First-principles data

According to r²SCAN, hexagonal-diamond germanium (+3% shear, axes [0001] and [11-20]) has a lowest optical phonon frequency at Γ (imaginary shown as negative) of 58.34 cm^-1.
According to r²SCAN, Al4TiGeO10 (space group Amm2) has a V/N of 10.0 Å3/atom.
According to SCAN, As4 Ge1 Si1 Zn2 (space group #82) (remark: doubtful: it includes the strain energy of another functional's geometry) has an enthalpy of formation of -0.22 eV per atom.
According to PET-MAD-S 1.6+D3(BJ) (machine-learned potential), Ge2 Hg1 Mg1 P4 (space group #82) has a G_VRH of 33.58 GPa, a polycrystalline Young's modulus (Hill) of 87.12 GPa, an elastic modulus C11 of 104.8 GPa, an elastic modulus C12 of 58.71 GPa, an elastic modulus C13 of 57.15 GPa and an elastic modulus C33 of 91.36 GPa.
At the r²SCAN level, MgCdSe2 (space group I41/amd) shows an enthalpy of formation of -1.04 eV per atom.
At the vdW-DF2 level, Os1 Ti3 (space group #71) shows an enthalpy of formation of -0.43 eV per atom.
At the optB88-vdW level, Al6 In1 Sb7 (space group #160) shows a computed Eg (direct) of 0.867 eV.
According to GGA-PBEsol, K2LiAlH6 (space group Fm-3m) (+1.6% biaxial strain in the (001) plane) has a computed Eg of 2.26 eV.
At the r²SCAN level, Sc2PtCuAl4 (space group Amm2) shows a lattice constant a of 6.663 Å, a b lattice parameter of 4.142 Å, a unit cell dimension c of 9.718 Å, a D_calc of 5.653 g/cm^3 and a mean NN distance of 2.554 Å.
At the r²SCAN+SOC level, Ba2AuSb (space group Fm-3m) shows a computed Eg of 0.85 eV.
According to r²SCAN, 8H-SiC (space group P63mc) (-0.5% biaxial strain in the (0001) plane) has a ΔE vs. the undeformed cell of 1.051 meV/atom and a mean in-plane stress (negative in compression) of -3.192 GPa.
According to WC, Ag1 Hf1 Ta1 (space group #129) has a DOS within ~0.2 eV of EF of 0.853 states/eV per atom.
At the vdW-DF-cx level, Al3 Cu2 (space group #164) (uniaxial strain ∥ [11-20]: +2%) shows a DOS within ~0.2 eV of EF of 0.275 states/eV per atom, a ΔE vs. the undeformed cell of 2.355 meV/atom and an axial stress under uniaxial loading (tensile positive) of 2.200 GPa.
At the GGA-PBEsol level, Cd2 K2 S4 Sr1 (space group #12) shows a direction-averaged optical dielectric constant of 4.598 and an orientationally averaged refractive index in the long-wavelength limit of 2.144.
According to r²SCAN, PtPdSn (space group C2/m) has a DOS within ~0.2 eV of EF of 0.437 states/eV per atom.
At the HSE06 level, SrCaNI (space group P-3m1) (-1.5% biaxial strain in the (0001) plane, other dimensions held) shows a computed Eg of 3.10 eV.
At the HISS level, Cu2AlBS4 (space group I-4) (+1.6% biaxial strain in the (001) plane) shows a V/N of 16.5 Å3/atom.
At the PET-OMAD-S+D3(BJ) (machine-learned potential) level, Hg2 Mg1 Te6 Zn3 (space group #156) shows a V/N of 29.9 Å3/atom.
At the MACE-MPA-0 (machine-learned potential) level, Pd1 Y1 (space group #63) (uniaxial strain ∥ [010]: +2.4%) (remark: without LO-TO splitting) shows a highest optical phonon frequency at Γ of 140 cm^-1.
At the MACE-MPA-0 (machine-learned potential) level, C1 Ge1 Si2 (space group #42) (uniaxial strain ∥ [001]: -0.8%) shows a V/N of 16.2 Å3/atom.
According to optB88-vdW, Ge1 O4 Pt1 (space group #65) (same cell size and shape as SnPtO4) has a DOS within ~0.2 eV of EF of 0.224 states/eV per atom.
According to PET-OMat-S (machine-learned potential), Al1 N2 Nb2 V1 (space group #44) has a V/N of 12.7 Å3/atom.
According to PBE0, C1 N1 O1 Rb1 (space group #160) has a computed Eg of 6.37 eV.
At the PET-OMat-S+D3(BJ) (machine-learned potential) level, Al2 As7 Ga2 In3 (space group #160) shows a lowest optical phonon frequency at Γ (imaginary shown as negative) of 26.22 cm^-1, a lattice thermal conductivity at 300 K, averaged over x, y and z of 12.36 W/(m K), a phonon thermal conductivity perpendicular to the c-axis at 300 K of 14.19 W/(m K), a c-axis lattice thermal conductivity at 300 K of 8.709 W/(m K) and a direction-averaged lattice contribution to the thermal conductivity at 300 K with every element isotopically pure of 12.40 W/(m K).